Computed values

Compound & Space group & Method & Result \\
\hline
CaY$_2$Cu$_4$Ga$_2$ & C2/m, monoclinic & DFT (r2SCAN) & worst-axis ρ$_{0λ}$ 28.2 ×10⁻¹⁶ Ω m² \\
KSn2P2 & R-3m & r2SCAN+rVV10 & worst-axis ρ$_{0λ}$ 122 ×10⁻¹⁶ Ω m² \\
GeSb$_3$Se$_6$ & R3, rhombohedral & r2SCAN+rVV10 & worst-axis ρ$_{0λ}$ 94.6 ×10⁻¹⁶ Ω m² \\
MnRh$_2$Te$_2$Se$_2$ & C2/m, monoclinic & DFT (r2SCAN) & worst-axis ρ$_{0λ}$ 345 ×10⁻¹⁶ Ω m² \\
La6Au5Sn & Cmmm & DFT (r2SCAN) & worst-axis ρ$_{0λ}$ 21.7 ×10⁻¹⁶ Ω m² \\
Ba$_8$MgIn$_2$ & Immm, orthorhombic & DFT (r2SCAN) & worst-axis ρ$_{0λ}$ 74.3 ×10⁻¹⁶ Ω m²; spin polarization of the current 33 % \\
Ca$_2$Au$_4$Zn$_5$ & Fmmm, orthorhombic & DFT (r2SCAN) & worst-axis ρ$_{0λ}$ 15.3 ×10⁻¹⁶ Ω m² \\
ZrTa$_2$Ru$_3$ & P4/mmm, tetragonal & DFT (r2SCAN) & worst-axis ρ$_{0λ}$ 23.2 ×10⁻¹⁶ Ω m² \\
Sr$_3$Au$_8$Sn$_3$ & Pnnm, orthorhombic & DFT (r2SCAN) & worst-axis ρ$_{0λ}$ 57.5 ×10⁻¹⁶ Ω m² \\
Zr3IrPdAuZn3 & P-6 & DFT (r2SCAN) & worst-axis ρ$_{0λ}$ 32.8 ×10⁻¹⁶ Ω m² \\
Y$_4$GaTe$_2$S & P2/m, monoclinic & r2SCAN+rVV10 & worst-axis ρ$_{0λ}$ 34.7 ×10⁻¹⁶ Ω m² \\
TiSe$_2$ & R$\bar{3}$m, rhombohedral & r2SCAN+rVV10 & worst-axis ρ$_{0λ}$ 412 ×10⁻¹⁶ Ω m² \\
MoGa$_5$ & P6$_3$22, hexagonal & DFT (r2SCAN) & worst-axis ρ$_{0λ}$ 41.9 ×10⁻¹⁶ Ω m² \\
Na$_3$Y$_2$MnSe$_6$ & C2/m, monoclinic & DFT (r2SCAN) & worst-axis ρ$_{0λ}$ 557 ×10⁻¹⁶ Ω m²; spin polarization of the current 100 % \\
PaSb2 & P4/nmm & r2SCAN+rVV10 & worst-axis ρ$_{0λ}$ 116 ×10⁻¹⁶ Ω m² \\
ordered Mg$_4$In$_{0.5}$Ga$_{2.5}$ & I$\bar{4}$, tetragonal & DFT (r2SCAN) & worst-axis ρ$_{0λ}$ 16.9 ×10⁻¹⁶ Ω m² \\